Task: estimate the DFT (r2SCAN) result for Sc/F co-substituted polar orthorhombic Hf₀.₅Zr₀.₅O₂, Sc at 3.12% of the cation sublattice and F at 1.56% of the anion sublattice (stress-free, one quasi-random Zr16Hf15ScO63F cell, lowest unconstrained path found for polarization reversal in 32 formula units) (remark: not checked against measurements).
Answer: ΔEsw (switching barrier) 59.5 meV per formula unit

Task: estimate the DFT (r2SCAN) result for wurtzite AlN with Ga on 8.33% of the cation sites and La on 8.33% of the cation sites (stress-free, one quasi-random Al40Ga4La4N48 cell, lowest unconstrained path found for polarization reversal in 48 formula units) (remark: not checked against measurements).
Answer: ΔEsw (switching barrier) 64.1 meV per formula unit

Task: estimate the DFT (PBEsol) result for Ce-alloyed polar Pca2₁ HfO₂ with Ce on 6.25% of cation sites ((001) film at +3% biaxial strain, one quasi-random Hf30Ce2O64 cell, uniform polarization reversal with oxygen crossing the cation planes, through Pbcm) (remark: not checked against measurements).
Answer: ΔEsw (switching barrier) 172.4 meV per formula unit, energy of the switched state relative to the initial state, with the dopant sites unchanged -0.1 meV per formula unit and ½ΔP on switching, c-axis component 74.4 μC cm⁻²

Task: estimate the r2SCAN+rVV10 result for wurtzite AlN with Zn on 16.7% of the cation sites and Si on 16.7% of the cation sites ((0001) film at +2% biaxial strain, one quasi-random Al32Zn8Si8N48 cell, lowest unconstrained path found for polarization reversal in 48 formula units) (remark: not checked against measurements).
Answer: ΔEsw (switching barrier) 88.7 meV per formula unit

Task: estimate the r2SCAN+rVV10 result for wurtzite ZnO alloyed with Cd at 25% of the cation sites ((0001) film at -1% biaxial strain, one quasi-random Zn36Cd12O48 cell, uniform polarization reversal through the layered hexagonal structure) (remark: not checked against measurements).
Answer: ΔEsw (switching barrier) 250.8 meV per formula unit, energy of the switched state relative to the initial state, with the dopant sites unchanged 0.9 meV per formula unit and ½ΔP on switching, c-axis component 83.8 μC cm⁻²

Task: estimate the r2SCAN+rVV10 result for polar orthorhombic (Pca21) HfO2 with Gd on 12.5% of the cation sites and F on 6.25% of the anion sites (stress-free, one quasi-random Hf28Gd4O60F4 cell, uniform polarization reversal through the tetragonal structure) (remark: not checked against measurements).
Answer: ΔEsw (switching barrier) 84.7 meV per formula unit, energy of the switched state relative to the initial state, with the dopant sites unchanged 31.7 meV per formula unit and ½ΔP on switching, c-axis component 47.8 μC cm⁻²

Task: estimate the DFT (PBEsol) result for Li/Hf co-substituted wurtzite GaN with cation-site fractions of 4.17% Li and 8.33% Hf (stress-free, one quasi-random Ga42Hf4Li2N48 cell, uniform polarization reversal through the layered hexagonal structure) (remark: not checked against measurements).
Answer: ΔEsw (switching barrier) 346.9 meV per formula unit, energy of the switched state relative to the initial state, with the dopant sites unchanged -0.3 meV per formula unit and ½ΔP on switching, c-axis component 129.3 μC cm⁻²

Q: What does DFT (r2SCAN) give for wurtzite Zn0.67Mg0.33O with S on 4.17% of the anion sites (stress-free, one quasi-random Zn32Mg16O46S2 cell, uniform polarization reversal through the layered hexagonal structure) (remark: not checked against measurements)?
A: The ΔEsw (switching barrier) is 78.8 meV per formula unit, the energy of the switched state relative to the initial state, with the dopant sites unchanged is 8.2 meV per formula unit and the ½ΔP on switching, c-axis component is 80.5 μC cm⁻².

Q: What does DFT (LDA) give for vacancy-compensated Y-doped Pca2₁ HfO₂, Y on 12.5% of cation sites and vacancies on 3.12% of O sites ((111) film at 0% biaxial strain, one quasi-random Hf28Y4O62 cell, uniform polarization reversal with the polar and spacer layers swapping roles) (remark: not checked against measurements)?
A: The ΔEsw (switching barrier) is 47.0 meV per formula unit, the energy of the switched state relative to the initial state, with the dopant sites unchanged is 44.1 meV per formula unit and the ½ΔP on switching, c-axis component is 43.3 μC cm⁻².

Q: What does HSE06 on r2SCAN+rVV10 geometries give for polar orthorhombic (Pca21) HfO2 with La on 6.25% of the cation sites and compensating vacancies on 1.56% of the O sites ((111) film at +1% biaxial strain, one quasi-random Hf30La2O63 cell, lowest unconstrained path found for polarization reversal in 32 formula units) (remark: not checked against measurements)?
A: The ΔEsw (switching barrier) is 59.7 meV per formula unit.

Q: What does r2SCAN+rVV10 give for polar orthorhombic (Pca21) HfO2 with Ce on 12.5% of the cation sites ((111) film at 0% biaxial strain, one quasi-random Hf28Ce4O64 cell, lowest unconstrained path found for polarization reversal in 32 formula units) (remark: not checked against measurements)?
A: The ΔEsw (switching barrier) is 56.1 meV per formula unit.

Q: What does DFT (PBEsol) give for polar orthorhombic (Pca21) ZrO2 with N on 3.12% of the anion sites and compensating vacancies on 1.56% of the O sites ((001) film at 0% biaxial strain, Zr32O61N2 cell, uniform polarization reversal through the tetragonal structure) (remark: not checked against measurements)?
A: The ΔEsw (switching barrier) is 34.5 meV per formula unit, the energy of the switched state relative to the initial state, with the dopant sites unchanged is 11.2 meV per formula unit and the ½ΔP on switching, c-axis component is 49.9 μC cm⁻².

Q: What does DFT (PBEsol) give for Pca2₁ HfO₂ with Al on 3.12% and V on 3.12% of the cation sites (stress-free, one quasi-random Hf30AlVO64 cell, uniform polarization reversal with the polar and spacer layers swapping roles) (remark: not checked against measurements)?
A: The ΔEsw (switching barrier) is 51.8 meV per formula unit, the energy of the switched state relative to the initial state, with the dopant sites unchanged is -2.5 meV per formula unit and the ½ΔP on switching, c-axis component is 48.3 μC cm⁻².

Task: estimate the DFT (PBEsol) result for wurtzite Al0.75Sc0.25N with Si on 6.25% of the cation sites and compensating vacancies on 2.08% of the cation sites ((0001) film at -1% biaxial strain, one quasi-random Al32Sc12Si3N48 cell, lowest unconstrained path found for polarization reversal in 48 formula units) (remark: not checked against measurements).
Answer: ΔEsw (switching barrier) 70.7 meV per formula unit

Q: What does r2SCAN+rVV10 give for Sn-alloyed polar Pca2₁ Hf₀.₅Zr₀.₅O₂ with Sn on 6.25% of cation sites ((001) film at 0% biaxial strain, one quasi-random Hf15Zr15Sn2O64 cell, uniform polarization reversal with the polar and spacer layers swapping roles) (remark: not checked against measurements)?
A: The ΔEsw (switching barrier) is 60.3 meV per formula unit, the energy of the switched state relative to the initial state, with the dopant sites unchanged is 0.1 meV per formula unit and the ½ΔP on switching, c-axis component is 52.1 μC cm⁻².

Q: What does DFT (LDA) give for wurtzite GaN alloyed with In at 16.7% of the cation sites ((0001) film at 0% biaxial strain, one quasi-random Ga40In8N48 cell, lowest unconstrained path found for polarization reversal in 48 formula units) (remark: not checked against measurements)?
A: The ΔEsw (switching barrier) is 119.8 meV per formula unit.

Task: estimate the HSE06 on r2SCAN+rVV10 geometries result for polar orthorhombic (Pca21) Hf0.5Zr0.5O2 with Ce on 12.5% of the cation sites ((111) film at 0% biaxial strain, one quasi-random Hf14Zr14Ce4O64 cell, uniform polarization reversal with oxygen crossing the cation planes, through Pbcm) (remark: not checked against measurements).
Answer: ΔEsw (switching barrier) 177.9 meV per formula unit

Task: estimate the DFT (r2SCAN) result for Pca2₁ Hf₀.₅Zr₀.₅O₂ with Sc on 12.5% and W on 6.25% of the cation sites (stress-free, one quasi-random Hf13Zr13Sc4W2O64 cell, lowest unconstrained path found for polarization reversal in 32 formula units) (remark: not checked against measurements).
Answer: ΔEsw (switching barrier) 24.2 meV per formula unit

Q: What does DFT (PBEsol) give for polar orthorhombic (Pca21) Hf0.75Zr0.25O2 with Gd on 6.25% of the cation sites and compensating vacancies on 1.56% of the O sites (stress-free, one quasi-random Hf23Zr7Gd2O63 cell, uniform polarization reversal with the polar and spacer layers swapping roles) (remark: not checked against measurements)?
A: The ΔEsw (switching barrier) is 54.4 meV per formula unit, the energy of the switched state relative to the initial state, with the dopant sites unchanged is 19.4 meV per formula unit and the ½ΔP on switching, c-axis component is 48.9 μC cm⁻².

Q: What does r2SCAN+rVV10 give for Hf₀.₅Zr₀.₅O₂ in the polar orthorhombic Pca2_1 structure with Sr replacing 3.12% of the cations and O vacancies on 1.56% (compensating) and 1.56% (uncompensated) of the O sites (stress-free, one quasi-random Zr16Hf15SrO62 cell, uniform polarization reversal through the tetragonal structure) (remark: not checked against measurements)?
A: The ΔEsw (switching barrier) is 55.9 meV per formula unit, the energy of the switched state relative to the initial state, with the dopant sites unchanged is 32.0 meV per formula unit and the ½ΔP on switching, c-axis component is 47.9 μC cm⁻².

Q: What does DFT (r2SCAN) give for polar ZrO₂ (Pca2_1, No. 29) with 12.5% Al occupancy of the cation positions, the dopants grouped on adjoining sites and 3.12% of the O positions left empty to compensate (stress-free, Zr28Al4O62 cell, uniform polarization reversal with the polar and spacer layers swapping roles) (remark: not checked against measurements)?
A: The ΔEsw (switching barrier) is 28.4 meV per formula unit, the energy of the switched state relative to the initial state, with the dopant sites unchanged is 25.3 meV per formula unit and the ½ΔP on switching, c-axis component is 39.3 μC cm⁻².

Task: estimate the DFT (LDA) result for wurtzite AlN with Ca on 8.33% of the cation sites and Zr on 8.33% of the cation sites ((0001) film at 0% biaxial strain, one quasi-random Al40Ca4Zr4N48 cell, lowest unconstrained path found for polarization reversal in 48 formula units) (remark: not checked against measurements).
Answer: ΔEsw (switching barrier) 76.2 meV per formula unit

Task: estimate the DFT (LDA) result for N,H-codoped polar orthorhombic HfO₂ (Pca2_1) with N on 3.12% and H on 3.12% of the anion sites (stress-free, Hf32O60N2H2 cell, uniform polarization reversal through the tetragonal structure) (remark: not checked against measurements).
Answer: ΔEsw (switching barrier) 70.6 meV per formula unit, energy of the switched state relative to the initial state, with the dopant sites unchanged 15.4 meV per formula unit and ½ΔP on switching, c-axis component 53.2 μC cm⁻²

Task: estimate the DFT (LDA) result for vacancy-compensated La-doped Pca2₁ HfO₂, La on 12.5% of cation sites and vacancies on 3.12% of O sites ((001) film at +2% biaxial strain, one quasi-random Hf28La4O62 cell, uniform polarization reversal with oxygen crossing the cation planes, through Pbcm) (remark: not checked against measurements; the polar phase is strongly distorted; includes an atom's hop to another site).
Answer: ΔEsw (switching barrier) 174.5 meV per formula unit, energy of the switched state relative to the initial state, with the dopant sites unchanged 48.1 meV per formula unit and ½ΔP on switching, c-axis component 74.9 μC cm⁻²

Q: What does DFT (LDA) give for Mg/Hf co-substituted wurtzite GaN with cation-site fractions of 16.7% Mg and 16.7% Hf ((0001) film at -2% biaxial strain, one quasi-random Ga32Mg8Hf8N48 cell, lowest unconstrained path found for polarization reversal in 48 formula units) (remark: not checked against measurements)?
A: The ΔEsw (switching barrier) is 87.8 meV per formula unit.

Task: estimate the DFT (LDA) result for wurtzite Zn0.67Mg0.33O with Sr on 4.17% of the cation sites (stress-free, one quasi-random Zn30Mg16Sr2O48 cell, lowest unconstrained path found for polarization reversal in 48 formula units) (remark: not checked against measurements).
Answer: ΔEsw (switching barrier) 54.7 meV per formula unit

Task: estimate the r2SCAN+rVV10 result for wurtzite Al₀.₇₅Sc₀.₂₅N with Si on 2.08% of the cation sites and C on 2.08% of the anion sites (stress-free, one quasi-random Al35Sc12SiCN47 cell, lowest unconstrained path found for polarization reversal in 48 formula units) (remark: not checked against measurements).
Answer: ΔEsw (switching barrier) 77.5 meV per formula unit

Task: estimate the DFT (PBEsol) result for Y/H co-substituted polar orthorhombic ZrO₂, Y at 6.25% of the cation sublattice and H at 3.12% of the anion sublattice (stress-free, one quasi-random Zr30Y2O62H2 cell, lowest unconstrained path found for polarization reversal in 32 formula units) (remark: not checked against measurements; its saddle is one of uniform reversal).
Answer: ΔEsw (switching barrier) 36.4 meV per formula unit

Q: What does DFT (LDA) give for polar orthorhombic (Pca21) Hf0.5Zr0.5O2 with Si on 6.25% of the cation sites and uncompensated vacancies on 1.56% of the O sites (stress-free, one quasi-random Hf15Zr15Si2O63 cell, uniform polarization reversal with oxygen crossing the cation planes, through Pbcm) (remark: not checked against measurements)?
A: The ΔEsw (switching barrier) is 182.2 meV per formula unit, the energy of the switched state relative to the initial state, with the dopant sites unchanged is 9.8 meV per formula unit and the ½ΔP on switching, c-axis component is 82.9 μC cm⁻².

Task: estimate the DFT (PBEsol) result for polar orthorhombic (Pca21) HfO2 with Y on 6.25% of the cation sites and V on 6.25% of the cation sites (stress-free, one quasi-random Hf28Y2V2O64 cell, uniform polarization reversal with the polar and spacer layers swapping roles) (remark: not checked against measurements; another path to the same state is lower).
Answer: ΔEsw (switching barrier) 53.0 meV per formula unit

Q: What does HSE06 on r2SCAN+rVV10 geometries give for In/Gd co-substituted wurtzite AlN with cation-site fractions of 8.33% In and 8.33% Gd (stress-free, one quasi-random Al40In4Gd4N48 cell, lowest unconstrained path found for polarization reversal in 48 formula units) (remark: not checked against measurements)?
A: The ΔEsw (switching barrier) is 79.3 meV per formula unit.

Task: estimate the DFT (r2SCAN) result for wurtzite GaN alloyed with In at 8.33% of the cation sites ((0001) film at 0% biaxial strain, one quasi-random Ga44In4N48 cell, lowest unconstrained path found for polarization reversal in 48 formula units) (remark: not checked against measurements).
Answer: ΔEsw (switching barrier) 112.9 meV per formula unit